DFT results

Cs3BrI2 [Cmmm] by PBE+D3(BJ) => calculated direct band gap 4.104 eV
(11-20)-oriented SnPbSSe surface [P3m1], 8.1 Å thick layer by HSE03 (remark: doubtful: the cells may differ in a second way, such as a distortion that only some of them made, so their differences needn't come from the stated change) => calculated direct band gap 1.440 eV
LaSi2TaO8 [I-4m2] by DFT (PBEsol) => calculated direct band gap 3.196 eV
(11-20)-oriented Hg3S2Te surface [P3m1], 6.6 Å thick layer by DFT (PBE) => calculated direct band gap 0.803 eV
Al3P2As, thin (100)-oriented layer, approximately 8 Å thick, {110} in cubic notation, with antimony replacing the outermost arsenic by HSE06 hybrid DFT => calculated direct band gap 2.253 eV
Cu3AlIn2O6 [C2/m], (010) surface, 14.2 Å film by r2SCAN meta-GGA => calculated direct band gap 0.506 eV
(11-20)-oriented CdHgTe2 surface [R3m], 7.1 Å thick layer by DFT (PBE) => calculated direct band gap 0.991 eV
(0 1 0)-oriented InGaPAs surface [Pm], 6.1 Å thick layer by DFT (PBE) => calculated direct band gap 0.642 eV
(1 0 0)-oriented GeSiN2O surface [P21], 14.4 Å thick layer by HSEsol => calculated direct band gap 4.601 eV
CdSbS2Cl [Pnma] by HSE06 hybrid DFT => calculated direct band gap 2.462 eV
(11-20)-oriented Mg2PBr surface [R3m], 12.7 Å thick layer by PBE+D3 => calculated direct band gap 0.925 eV
(11-20)-oriented MgZn2Te3 surface [P3m1], 6.5 Å thick layer by r2SCAN meta-GGA => calculated direct band gap 2.470 eV
BaSrF2Cl2 [Imma] by HSE06@PBE => calculated direct band gap 7.088 eV
(0 1 0)-oriented ScNbSi2 surface [Pmn21], 13.9 Å thick layer by vdW-DF => calculated direct band gap 0.284 eV
As2Se3 (diarsenic triselenide) [P21/c] by r²SCAN+D3(BJ) => calculated direct band gap 1.359 eV; vs expt.: As2Se3 (phase not stated): smallest direct gap = 2.0 eV (single crystal, 300 K, optical absorption)
SrMgF4 [Cmc21], (010) surface, 7.4 Å film by PBE0@PBE => calculated direct band gap 9.208 eV